* quartz (SiO2) (P3_221), pair made of Al incorporated on the Si sublattice and Zr incorporated on the Si sublattice (Al_Si–Zr_Si), spin state with total moment 2 μB for defect charge +1 and 1 μB for defect charge 0, metastable form of the defect at charge 0: HSE06 (remark: it has rearranged away from the named sites; the same atoms are lower as another defect) mass-weighted atomic displacement between the relaxed +1 and 0 charge states 14.62 amu^½ Å, maximum displacement of any atom between the q = +1 and q = 0 geometries 1.35 Å